First-principles data

| Formula | Space group | System | Method | Remark | Result |
|---|---|---|---|---|---|
| gas-phase formation of SiH2Cl2 and Al(CH3)2Cl from SiHCl3 and AlH(CH3)2 via ligand exchange | - | - | transition-state theory with Eckart tunneling on ωB97M-V//ωB97X-D3(BJ) | not checked against measurements; overstated, as the saddle lies below the reactants | log10(k∞/cm³ molecule⁻¹ s⁻¹) at 100 °C -15.5; log10(k∞/cm³ molecule⁻¹ s⁻¹) at 200 °C -15.4; log10(k∞/cm³ molecule⁻¹ s⁻¹) at 300 °C -15.3; log10(k∞/cm³ molecule⁻¹ s⁻¹) at 400 °C -15.2 |
| WC | P-6m2 | free-standing 0.87 nm diameter [0001] nanowire, 16 atoms per repeat, as W8C8 | RPBE on rescaled r²SCAN geometries | - | density of states at the Fermi level 0.614 states/(eV atom) |
| wurtzite GaN with Dy on 8.33% of the cation sites | - | stress-free, one quasi-random Ga44Dy4N48 cell, uniform polarization reversal through the layered hexagonal structure | DFT-PBEsol | not checked against measurements | energy barrier to polarisation reversal, ΔEb 395.0 meV per formula unit; total energy change on polarization reversal with the dopant configuration frozen 0.3 meV per formula unit; Ps along c (ΔP/2) 127.3 μC cm⁻² |
| gas-phase dissociation SiF2(OtBu) → SiF2 + OtBu | - | - | r²SCAN-D4//ωB97X-D3(BJ) | not checked against measurements | 0 K bond dissociation energy 3.10 eV |
| elementary step cyclo[CH(O)CHCH2CH2CHCH]* + O* -> cyclo[CH(O)CHCH2CHCHCH]* + OH* on the Ir(211) surface | - | - | optB88-vdW//rev-vdW-DF2 | not checked against measurements | reaction energy E_rxn, non-interacting separate adsorbates -0.38 eV |
| amorphous In-Ga-Zn oxide (In:Ga:Zn = 5:1:3) | - | Zn atom (bonded to 4 O; 3.58 Å from the defect) at an O vacancy (charge 0; the missing O was bonded to 2 In, 1 Ga and 1 Zn; nearest metals Ga at 1.8 Å, In at 2.1 Å, In at 2.1 Å, Zn at 2.5 Å and Ga at 3.5 Å) | DFT-r2SCAN | such values missed their lab check; a learned potential made the glass | zinc-67 quadrupolar coupling C_Q -25.1 MHz; quadrupole asymmetry parameter η 0.67 |
| 4H-SiC | P63mc | interstitial Au, in its lowest form at each charge | DD-r²SCAN | not checked against measurements | lowest principal elastic dipole moment at charge +1 and EF = Ev (positive sign: defect expands the lattice) 23.3 eV; intermediate principal value of the elastic dipole tensor (positive = expansive) for charge state +1, Fermi level at the VBM 27.0 eV; largest elastic dipole eigenvalue at charge +1, Fermi energy at the valence-band maximum (positive if the lattice expands) 27.4 eV |
| the reaction Ir(Me-amd)* → Ir* + Me-amd* on Si-terminated IrSi(011) (axes b < a < c) | - | Me-amd: N,N'-dimethylacetamidinate | harmonic transition-state theory on r²SCAN+rVV10//rev-vdW-DF2 | the same calculation in rev-vdW-DF2 missed its lab check on barriers | log10 of the forward rate constant in s⁻¹ at 200 °C 1.9; log10 of the forward rate constant in s⁻¹ at 300 °C 3.8; log10 of the forward rate constant in s⁻¹ at 400 °C 5.1; log10(k_rev/s⁻¹) at 300 °C, per site at unit coverages 7.4 |
| OH-terminated α-cristobalite SiO2(101), 4.9 single SiOH/nm² | - | reaction O-AlMe(OiPr)* + O3 → O-Al(OiPr)(OOOMe)* (oxidant's insertion; following O-H* + AlMe2(OiPr) → O-AlMe(OiPr)* + CH4; the grafted Al is bonded to one O and one OH of the surface), lateral cell area of 1.63 nm² | rev-vdW-DF2//r²SCAN+rVV10 | not checked against measurements; a barrierless path may exist; a lower path may exist; one determinant describes ozone poorly | Ea from the adsorbed state 0.05 eV; energy of the transition state above the separated reactants -0.18 eV; reverse activation energy 3.01 eV; overall energy barrier (largest rise from any state to a later one) 0.05 eV |
| clean (110) facet of W | - | Mo(CO)6 adsorbed on a full inhibitor layer of butylphosphonic acid (bound by BuPO3H2 → PC4H10O3* + ½ H2; 5.4 per nm²), A = 1.48 nm², P = 10 Pa | transition-state theory on optB88-vdW//r²SCAN+rVV10 | not checked against measurements; with estimated vibrations | log10 of the equilibrium fractional coverage of the molecular (non-dissociated) precursor state at 250 °C, ignoring its reactions -6.8 |
| O-covered Cu(100) at a coverage of 11.8 O atoms/nm², starting from the clean surface | - | reaction O(g) → O(surface), A = 1.01 nm² per surface cell | RPBE//r²SCAN+rVV10 | r2SCAN+rVV10 missed its lab check; a rebuilt layer, which a real surface needn't reach | mean reaction energy between zero coverage and this coverage -3.94 eV |
| H-passivated Si(001)-(2×1) with one P atom immediately below the reaction site | - | reaction Si2H6(g) + H* → SiH3* + SiH4(g) (exchange with a surface group; the molecule's Si atom gives one of its own H atoms to the leaving group, and takes the surface's) at a surface Si atom, lateral cell area of 2.36 nm² | RPBE//r²SCAN+rVV10 | not checked against measurements | adsorption energy prior to reaction, negative for binding 0.40 eV; reaction energy ΔE, separated reactants → separated products -0.04 eV; pre-desorption reaction energy, from separated reactants to adsorbed products 0.11 eV; product desorption energy -0.15 eV |
| Ti5Si3 | P63/mcm, #193 | one O atom captured by the Ti monovacancy, the lowest of the inequivalent Ti sites, O next to 5 Ti, including the vacancy's formation, O taken from O2 gas, removed Ti referred to the pure element | r²SCAN+rVV10 on rescaled r²SCAN geometries | not checked against measurements; a site further from the vacancy may bind it more | solution energy without ZPE correction -2.27 eV; energy of dissolution (r2SCAN ZPVE included) -2.24 eV |
| hexagonal La2O3 | - | N–H complex (N_O–H_i), charge 0, at a 6-fold site of O, C3v symmetry, atom: the defect's N, with 1 H, 6 La and 5 O as neighbours | DFT-r2SCAN | - | highest single-atom vibrational wavenumber with all other atoms frozen 934 cm^-1; single-atom vibrational frequency along the axis of intermediate stiffness with all other atoms frozen 270 cm^-1; ν̃_E (softest axis, all other atoms fixed) 268 cm^-1 |
| HCOOH adsorbed on fluorinated monoclinic HfO2(-111), with 18.3 F per nm² | - | coverage 0.76 per nm², intact | rev-vdW-DF2//r²SCAN+rVV10 | not checked against measurements; the surface is metastable, as it has a lower form; a bond of the surface opens | adsorbate binding energy Eb (more negative = stronger binding) -1.04 eV |
| gas-phase dissociation Ta(NtBu)Cl⁻ → TaCl⁻ + NtBu | - | - | ωB97M-V//ωB97X-D3(BJ) | not checked against measurements; includes a large, rough spin-orbit shift | energy of dissociation at 0 K 6.40 eV |
| gaseous RuF3 | - | 10 Pa in a N2 background of 100 Pa | unimolecular rate theory on ωB97M(2)//PBE0-D3(BJ) | the same calculation in ωB97M-V missed its lab check on main-group rates; spin-orbit coupling is treated only roughly | decadic logarithm of the maximum total rate coefficient for single-step unimolecular decomposition in s⁻¹ at 100 °C -30.3; decadic logarithm of the maximum total rate coefficient for single-step unimolecular decomposition in s⁻¹ at 200 °C -21.4; decadic logarithm of the maximum total rate coefficient for single-step unimolecular decomposition in s⁻¹ at 300 °C -15.6; decadic logarithm of the maximum total rate coefficient for single-step unimolecular decomposition in s⁻¹ at 400 °C -11.6 |
| Ni2Si | Pnma, #62 | V_Ni–V_Si complex | RPBE | not checked against measurements | Eb (Si vacancy and Ni vacancy, positive means attraction) 0.07 eV |
| an O vacancy with 2 N in place of 2 O beside it near the interface of amorphous HfO2 on amorphous InGaZn4O7 | - | 0.2 Å into the amorphous HfO2 from interface 1 | DFT-HSE06 | one site in one model; the glass itself may hold the carrier; the defect moves or rebonds away from this site; this method missed its lab check | defect level (+4/+1) above EV of a-InGaZn4O7 2.43 eV |
| Co | P63/mmc | open step along [1-100] on the (0001) surface, unreconstructed, one layer high, from the vicinal (11-26) surface with terraces 3.7 Å wide, mean of two alternating steps | DFT-PBEsol | - | reduction in step energy per period due to relaxation 89 meV; additional missing neighbours per period along the step compared with the terraces (within 2.92 Å) 4; translational period parallel to the ledge 4.25 Å; step height h 1.98 Å |
| a-In–Ga–Zn–O with cation ratio In:Ga:Zn = 1:3:6 | - | O atom (neighbours Ga at 1.90 Å (which has 4 O), Zn at 1.99 Å (4 O), Zn at 2.05 Å (5 O), Zn at 2.21 Å (4 O)), non-defective cell, melt-quench realization 3, spectrum broadened by 1 eV, photon energies calibrated using the experimental ZnO peak | r²SCAN with a full core hole | such values missed their lab check; a learned potential made the glass | rising-edge energy at 0.25 Mb in the O K-edge absorption spectrum 532.21 eV; intensity-weighted mean energy of the O K-edge absorption (528–548 eV) 538.66 eV; position of the 1st of 3 absorption peaks at the O K edge 534.5 eV; position of the 2nd of 3 oxygen K-edge absorption peaks 539.0 eV; position of the 3rd of 3 oxygen K-edge X-ray absorption peaks 545.2 eV |
| 4-atom Ru cluster on hydroxylated α-Al2O3(0001), with 15.3 bridging OH per nm² | - | energetically best arrangement flat on the substrate | r²SCAN+rVV10 | its magnetic state differs between methods; the flat form isn't level | closest Ru···Ru contact within the cluster 2.31 Å; shortest adsorbate–H(surface) distance 2.31 Å; Bader charge transfer from the cluster to the support (positive when the cluster loses electrons) 0.11 e; total Hirshfeld spin moment of the cluster 7.9 Bohr magnetons; adhesion energy from a single-point free-cluster reference at the supported geometry (positive if bound) 2.05 eV |
| aqueous [TiCl(H2O)5]²⁺ | - | octahedral, doublet | B3LYP-D4/C-PCM with 12 explicit outer waters | - | average bond distance r(Ti–Cl) 2.337 Å; mean Ti–O(H2O) bond length 2.095 Å; nHB donated to outer-shell waters 10; total number of HBs accepted from the outer solvating waters 0.00 |
| Pca2₁ HfO2 with 6.25% Ti on the cation sites | - | (111) film with εxx = εyy = +3% in the film plane, one Hf30Ti2O64 SQS supercell, homogeneous reversal, former spacer layers carrying the polarization afterwards and former polar layers acting as spacers | DFT (LDA) | the same calculation in r2SCAN+rVV10 missed its lab check; real films switch at far lower fields | intrinsic Ec from the steepest slope of the path (forward) 13.3 MV/cm; intrinsic coercive field from max. dE/dP along the path, backward switching 13.5 MV/cm |
| reaction NiCp(NO)* → Ni(Cp)* + NO* on Ni/Si-terminated NiSi(010) (axes b < a < c) | - | - | harmonic transition-state theory on rev-vdW-DF2 | this method missed its lab check on barriers | log10 of the forward rate constant in s⁻¹ at 200 °C 9.9; log10 of the forward rate constant in s⁻¹ at 300 °C 10.5; log10 of the forward rate constant in s⁻¹ at 400 °C 10.8; log10(k_rev/s⁻¹) at 300 °C, per site at unit coverages 4.8; log10 of the reactive uptake coefficient per gas-surface collision at T = 300 °C 0.0 |
| polar orthorhombic (Pca21) ZrO2 with Zn on 9.38% of the cation sites and compensating vacancies on 4.69% of the O sites | - | stress-free, one quasi-random Zr29Zn3O61 cell, uniform polarization reversal through the tetragonal structure | HSE06 on r²SCAN+rVV10 geometries | not checked against measurements; the reversed state isn't stable | barrier to reach the tetragonal phase 36.7 meV per formula unit |
| a-HfAl2O5 | - | one He atom, lowest-energy site in one cell, centered 2.37 Å from the nearest atom of the pristine glass, shortest contact He–O 2.41 Å | r²SCAN+rVV10 | not checked against measurements; a learned potential made the glass | solution energy E_sol (gas-phase reference, negative = bound) 0.27 eV; vibrational zero-point contribution to the solution energy E_sol 0.06 eV |
| three-coordinated Si defect (2 × N, 1 × O neighbors) near the interface of Si(001) with Si2N2O | - | 3.4 Å into the amorphous Si2N2O from interface 2, total charge 0, reaction: Si-H + H2O → Si-OH + H2 | HSE06 + transition-state theory with a kT/h prefactor | one path at one site in one model; not checked against measurements | log10(k_forward [s⁻¹]), ZPE included, at 125 °C -8.9; log10(k_forward [s⁻¹]), ZPE included, at 400 °C 0.2; log10 k_−1 (k_−1 in s⁻¹, reverse step, ZPE-corrected) at 125 °C -17.1; log10 k_−1 (k_−1 in s⁻¹, reverse step, ZPE-corrected) at 400 °C -4.6 |
| thermal ALD of molybdenum on Mo(110) with MoI4 as the precursor, followed by O2 and then NH3 | - | doses: 10 Pa for 2 s then 100 Pa for 10 s then 100 Pa for 10 s, with 5 s purges | a mean-field microkinetic model on rev-vdW-DF2 (worse than guessing on published processes) | this model missed its lab check; saturation is unsure, as dense layers rebuild the surface; no growth of Mo, with solid MoO2 favoured; that may be false, as this functional puts deposition too far uphill; the outcome rests on a by-product's vapour pressure, which is very unsure | net Mo growth per cycle at 400 °C 0.00 atoms/nm² |
| CH2CNC* → CH2C* + CN* on Rh(111) | - | - | harmonic transition-state theory on r²SCAN+rVV10//rev-vdW-DF2 | the same calculation in rev-vdW-DF2 missed its lab check on barriers; the slab's lower magnetic state isn't used | log10 of the forward rate constant in s⁻¹ at 200 °C 7.6; log10 of the forward rate constant in s⁻¹ at 300 °C 8.7; log10 of the forward rate constant in s⁻¹ at 400 °C 9.4; log10(k_rev/s⁻¹) at 300 °C, per site at unit coverages 2.5 |
| initially bare Al(100), after adsorbing 0.8 O per nm² | - | removal of one surface atom as AlO(g), 1.27 nm² cell | r²SCAN+rVV10 | not checked against measurements; a rebuilt layer, which a real surface needn't reach; an upper bound | lowest-energy removal cost among the sites examined, any ligands taken off the surface 5.93 eV |
| Cl_O defect in a-In-Zn-O (In/Zn = 1/2) | - | at an O site with original Zn–O bonds of 1.95 and 2.03 Å and In–O bonds of 2.12 and 2.51 Å, EF at the CBM, referenced to ½Cl2 and ½O2 | HSE06 (relaxed in HSE06) | a learned potential made the glass; not checked against measurements; one site in one model | formation energy in charge state +1 0.75 eV |